- PCH$_{3}$ adsorbed on the Al/Cu-terminated (001) surface of η2-CuAl, indexed with b < c < a: rev-vdW-DF2 shortest P-Al distance (adsorbate P, surface Al) 2.49 Å, shortest P-Cu distance (adsorbate P, surface Cu) 2.57 Å, intra-adsorbate C–H bond length 1.10 Å, intra-adsorbate C–P bond length 1.87 Å
- surface-bound PH$_{2}$ on aluminum-terminated NiAl(100): rev-vdW-DF2 shortest P-Al distance (adsorbate P, surface Al) 2.42 Å, intra-adsorbate P–H bond length 1.43 Å